First-principles data

crystal & symmetry & theory & remark & top optical phonon [cm⁻¹] \\
\hline
GaCo6Fe5 & Immm & PBEsol & without LO-TO splitting & 300 \\